With N12, we obtain for kotulskite (PdTe) (P63/mmc) a softest optical mode frequency at q = 0 (negative if unstable) of 78.42 cm⁻¹.
With DFT-PBEsol, we obtain for orthorhombic NbB4 (Immm) a volume of 9.0 Å^3/atom.